## Ta₂O₅ (ditantalum pentoxide) (C2/m), N substituting for O (N_O) (site 1 of 3), with 5% nitrogen
r²SCAN results
lattice constant a: 8.540 Å
lattice constant b: 6.738 Å
lattice constant c: 5.766 Å
mean distance from the doped site to its 2 nearest neighbours: 1.993 Å
change in volume per atom: 3.107 %

## perovskite potassium trifluoromagnesate, Na substituting for K (Na_K), 1 in every 7 substituted
GGA-PBE results
calculated widest gap near the Fermi level: 6.772 eV
calculated gap between filled and empty levels: 6.772 eV

## TiAg₂BaS₄ (I222), (010) slab, 3.5 Å thick layer
r²SCAN results
surface energy: 0.30 J/m²

## stishovite (silicon(IV) oxide) (P4₂/mnm), (001) slab, 8.1 Å thick layer
LDA results
electron affinity: 4.50 eV
lab value: SiO2 (amorphous): electron affinity 0.9 eV (298 K)

## Co₃Rh₃MoTi (P4mm), Ru substituting for Co (Ru_Co) (next to 4 Co, 4 Mo and 4 Rh), 1 in every 12 substituted
r²SCAN results
substitution energy: -0.13 eV

## SnSi₃ (Fmm2), (010) slab, H-terminated 9.6 Å slab
GGA-PBEsol results
electron affinity: 3.83 eV

## AlInSb₂ (R3m), (112̄0) slab, 4.5 Å thick layer
GGA-PBE results
ionization potential: 4.78 eV

## antifluorite dimagnesium germanide (Fm3̄m), neutral Mg vacancy (V_Mg), 24-atom host supercell
AM05 results
net spin moment of the cell: 0.006 μB
largest spin moment on one atom: 0.001 μB

## MgZnO2 (P3m1), (11-20) surface, 8.2 Å film
HSE06 results
calculated band gap: 3.80 eV
lab value: Mg0.5Zn0.5O (alloy): band gap 4.5 eV (film, metastable solid solution)

## 2H-tungsten(IV) selenide, neutral W vacancy (V_W), Se-rich case, periodic cell with 24 atoms
rev-vdW-DF2 results
defect formation energy: 2.96 eV

## Ga₂In₂PSbAs₂ (C2)
r²SCAN results
remark: doubtful: it includes the strain energy of another functional's geometry
energy of formation: -0.35 eV per atom

## MoWSe₂Te₂ (Pm)
LDA results
remark: doubtful: it includes the strain energy of another functional's geometry
energy of formation: -0.34 eV per atom